The 12 O atoms (those within 4 Å of the defect) at an O vacancy holding one H (charge -1; as H on metal; the missing O was bonded to 3 In and 1 Zn; nearest metals Zn at 1.6 Å, In at 2.0 Å, In at 2.3 Å, In at 2.5 Å and Ga at 3.6 Å) in amorphous InGaZnO4 was studied in DFT (r2SCAN) (remark: not checked against measurements; a learned potential made the glass; metals trap two of the electrons, and in HSE06 such forms are almost never as stable as charge +1; without the cell's charged background, about 0.2 eV higher per unit of positive charge), where its average defect-induced change in the initial-state O 1s binding energy of the same atoms equals -0.10 eV.